Calculations on the (010) surface of AuCuSn2 [Pnnm] (14.6 Å film) with rev-vdW-DF2 yield a density of states within about 0.2 eV of the Fermi level of 0.399 states/eV per atom.